First-principles data

Q: What does DFT-PBEsol give for RuInF6 in No. 166 (remark: not the ground state)?
A: The C44 is 6.18 GPa, the maximum atom-resolved spin moment is 1.670 μB, the polycrystalline Poisson's ratio ν (Hill average) is 0.328, the isotropic aggregate V_P is 2.165 km s⁻¹, the transverse acoustic velocity v_T in polycrystalline form is 1.096 km s⁻¹ and the θ_D^el is 147.2 K.

Q: What does PET-OMat-S (machine-learned potential) give for U2Cu4Sb5 in No. 139?
A: The C44 is 27.53 GPa, the polycrystalline Poisson's ratio ν (Hill average) is 0.319, the isotropic aggregate V_P is 3.554 km s⁻¹, the transverse acoustic velocity v_T in polycrystalline form is 1.833 km s⁻¹ and the θ_D^el is 220.4 K.

Task: estimate the MACE-MPA-0 (machine-learned potential) result for ScCdGa in No. 187.
Answer: C44 45.78 GPa, polycrystalline Poisson's ratio ν (Hill average) 0.226, isotropic aggregate V_P 4.631 km s⁻¹, transverse acoustic velocity v_T in polycrystalline form 2.756 km s⁻¹ and θ_D^el 334.7 K

Q: What does DFT-r2SCAN give for CrCuAl in No. 107 (remark: not the ground state; doubtful)?
A: The C44 is 118.8 GPa.

Task: estimate the DFT-PBEsol result for Ba5Sn in No. 123 (same cell size and shape as Ba5Ga).
Answer: C44 9.67 GPa, polycrystalline Poisson's ratio ν (Hill average) 0.238, isotropic aggregate V_P 2.186 km s⁻¹, transverse acoustic velocity v_T in polycrystalline form 1.282 km s⁻¹ and θ_D^el 116.0 K

Q: What does SevenNet-l3i5 (machine-learned potential) give for BaCdBiCl in No. 129?
A: The C44 is 9.59 GPa, the polycrystalline Poisson's ratio ν (Hill average) is 0.374, the isotropic aggregate V_P is 2.593 km s⁻¹, the transverse acoustic velocity v_T in polycrystalline form is 1.163 km s⁻¹ and the θ_D^el is 123.1 K.

Task: estimate the MACE-MPA-0 (machine-learned potential) result for CrTi3C2N2 in P3m1 (on the lattice of CrMo3C2N2).
Answer: C44 81.98 GPa, polycrystalline Poisson's ratio ν (Hill average) 0.315, isotropic aggregate V_P 9.126 km s⁻¹, transverse acoustic velocity v_T in polycrystalline form 4.739 km s⁻¹ and θ_D^el 739.9 K

Task: estimate the Stillinger-Weber (force field) result for Zn4S2SeTe in P3m1.
Answer: C44 28.35 GPa, polycrystalline Poisson's ratio ν (Hill average) 0.337, isotropic aggregate V_P 5.504 km s⁻¹, transverse acoustic velocity v_T in polycrystalline form 2.731 km s⁻¹ and θ_D^el 321.3 K